First-principles data

Within r²SCAN+rVV10, AsSe2 (space group C2) is found to have a cell volume per atom of 26.5 Å³ per atom.
tetragonal caesium azide was studied in r2SCAN, where its bulk modulus K equals 18 GPa. In experiments on it, the bulk modulus is 18 GPa.
β-tellurium(VI) oxide (11-20) was studied in r2SCAN, where its γ<sub>surf</sub> equals 1.40 J/m2.
Within r2SCAN, SrFe<sub>2</sub>Ge<sub>2</sub> (space group C2/m, monoclinic) is found to have a volumetric mass density of 6.13 g/cc, a cohesive energy per atom of 4.04 eV atom⁻¹ and a Fermi-level density of states of 0.381 per eV per atom.